DFT results

MnP-type PdSi [Pnma], -3.6% uniaxial strain along [001], other dimensions held; DFT (r2SCAN); average distance from each atom to its closest neighbor: 2.420 Å; shortest Pd–neighbor distance in the first coordination shell: 2.420 Å; largest Pd–ligand distance in the first coordination shell: 2.875 Å